Calculated properties

crystal & symmetry & system & theory & remark & result \\
\hline
YRh$_{2}$Ga$_{2}$ intermetallic & - & thin (100)-oriented layer, thickness t ≈ 8 Å (ordered-cell indices), Al substitution at the outermost Ga sites & HSE06 & - & workfunction 3.92 eV \\
FeNiTe & P-3m1 & sheet, 2 layers & r²SCAN+rVV10 & - & electronic density of states near the Fermi level (within about 0.2 eV) 0.564 states/eV per atom; spin polarisation of the electronic states near the Fermi level -0.19 % \\
HfVGa intermetallic & P4/nmm & (100) face, 7.4 Å thick layer & LDA & doubtful: it includes the strain energy of another functional's geometry & surface energy γ 2.52 J m⁻² \\
VRu$_{3}$ intermetallic & - & thin (111)-oriented layer, thickness of about 9 Å, with substitution of the outermost Ru by Zn & LDA & - & computed energy band gap 0.00 eV \\